| Crystal | System | Method | Remark | Result |
|---|---|---|---|---|
| the reaction Ru(EtCp)(dmpd)* + O* → Ru(dmpd)* + cyclo[C(CH2CH3)(O)CHCHCHCH]* on Ru(10-15) | dmpd: 2,4-dimethylpentadienyl | optB88-vdW//rev-vdW-DF2 | this method puts whole depositions too far uphill | ΔE<sub>r</sub> (each adsorbed species calculated separately) -0.31 eV |
| elementary step Mo(PF<sub>2</sub>)<sub>2</sub>(PF<sub>3</sub>)<sub>2</sub>* + * → Mo(PF<sub>2</sub>)(PF<sub>3</sub>)<sub>2</sub>* + PF<sub>2</sub>* on Mo(110) | - | RPBE//rev-vdW-DF2 | this method puts whole depositions too far uphill | ΔE<sub>r</sub> (each adsorbed species calculated separately) 0.15 eV |
| the reaction C2H4* → 2 CH2* on Rh(211) | - | r²SCAN+rVV10//rev-vdW-DF2 | not checked against measurements; the slab's lower magnetic state isn't used | ΔE<sub>r</sub> (each adsorbed species calculated separately) 0.30 eV |
| amorphous SiO<sub>2</sub> film surface with an areal OH density of 4.1/nm² | reaction [C2H3O2]* + Ti(NMe2)4 → NMe2* + [C2H3O2]Ti(NMe2)3 (Ti(NMe2)4 = tetrakis(dimethylamido)titanium) at a full inhibitor layer of acetic acid (bound by AcOH + OH* → C2H3O2* + H2O; 3.4 per nm²), simulation cell cross-section 1.45 nm² | ωB97M-V//r²SCAN+rVV10 | not checked against measurements; one patch of a glass that a learned potential made; the separated products may be too high; the slab has a lower form | ΔE, separated reactants → separated products -0.61 eV |